According to r²SCAN+rVV10, TiPtSSe₃ in P3m1 has a formation energy from the elements of -0.89 eV per atom.
At the r2SCAN meta-GGA level, ZnCd₃O₈ in R3̄ shows a formation energy from the elements of -0.70 eV per atom.
At the MACE-MPA-0 (machine-learned potential) level, Ga₄Si in I4/m (remark: doubtful: it relaxed to a cell whose proportions differ from the given one's by over 8%) shows a formation energy from the elements of 0.14 eV per atom.
At the PBEsol+D3 level, Sr₂AuAs in Fm3̄m shows a formation energy from the elements of -0.99 eV per atom.
According to SCAN, Sc₃SnO in Pm3̄m has a formation energy from the elements of -1.65 eV per atom.
According to MACE-MPA-0 (machine-learned potential), Mo₂Rh₃Ag₃ in Amm2 has a formation energy from the elements of 0.28 eV per atom.
According to vdW-DF2, BiSb₃Se₄Te₂ in Cm has a formation energy from the elements of -0.24 eV per atom.
At the PET-OMat-S (machine-learned potential) level, Ni₄MnCu₃ in Fmm2 shows a formation energy from the elements of 0.00 eV per atom.
According to r2SCAN meta-GGA, Zr2CAs in P63/mmc has a formation energy from the elements of -1.18 eV per atom.
At the vdW-DF level, ScTa₅ in P6̄2m shows a formation energy from the elements of 0.28 eV per atom.
At the DFT-LDA level, Au₂In₂Te₃Se in P1 (remark: doubtful: it includes the strain energy of another functional's geometry) shows a formation energy from the elements of -0.12 eV per atom.
At the PET-OMAD-S+D3(BJ) (machine-learned potential) level, InAsS₄ in I4̄ (remark: doubtful: it relaxed to a cell whose proportions differ from the given one's by over 8%) shows a formation energy from the elements of -0.28 eV per atom.
At the PET-OMAD-S+D3(BJ) (machine-learned potential) level, RbYSSe in R3m shows a formation energy from the elements of -1.93 eV per atom.
According to HSE06 hybrid DFT, HfZr2TaN4 in P2/m has a formation energy from the elements of -1.60 eV per atom.
At the HSE06 hybrid DFT level, Ca₂PdZn₃ in R3̄m shows a formation energy from the elements of -0.44 eV per atom.
At the DFT-LDA level, HfSe₂Cl₂ in P1̄ shows a formation energy from the elements of -1.49 eV per atom.